Computed values

r²SCAN gives rhombohedral Ba₂Pd₆SnAs (space group R3̄m) a DOS(E_F) (with SOC) of 0.41 per eV per atom.